First-principles data

## Mg2Ir3Sb (space group P-3m1), (10-10) surface, 7.7 Å film
rev-vdW-DF2 results
density of states within about 0.2 eV of the Fermi level: 0.643 states/eV per atom